Computed values

When Pt3TeS5 [Cm] (-3% uniaxial strain along [010]) is calculated with r2SCAN+D3(BJ), the computed bandgap is 0.2 eV.

When Zn3ScS4 [Cmmm] is calculated with DFT (LDA), the computed bandgap is 0.0 eV.